First-principles data

Formula & Case & Theory & Remark & Change in vacuum level difference upon doping (initially higher-E_vac face minus initially lower-E_vac face) [eV] \\
\hline
free-standing (101) slab of tetragonal (P42/nmc) Hf₀.₅Zr₀.₅O₂ with 6 cation layers & indexed on a 3.6 × 3.6 × 5.2 Å cell, Hf and Zr in alternate planes, with 2 H2O taken up on each face, doped with 2 Gd for Hf and 1 O vacancy per 45 Å² cell, dopants in the outermost cation layer at the face with the higher vacuum level before doping & LDA on r²SCAN+rVV10 geometries & not checked against measurements; sensitive to the arrangement of H & -1.55 \\